With MS2, we obtain for an isolated sheet of HfS2Cl2 (C2/m, No. 12) (1L nanosheet) an E_vac − E_CBM of 4.33 eV.
Calculations on a neutral sulfur vacancy defect (site 5 of 5) in MgZn5S5Se (Pm, No. 6) (24-atom cell, μi = μi(pure element)) with PET-OMAD-S (machine-learned potential) yield a formation enthalpy of 3.64 eV.
With TM, we obtain for Fe6BGe2 (P-62m, No. 189) a DOS near EF (about ±0.4 eV) of 0.554 states/eV per atom, a spin polarization near the Fermi level of -44.01 % and a highest spin magnetic moment among all atomic sites of 2.295 μB.
Calculations on the (10-11) surface plane of La4Ga2Al intermetallic (R-3m, No. 166) (13.3 Å thin film) with SOGGA yield a DOS near EF (about ±0.2 eV) of 0.897 states/eV per atom.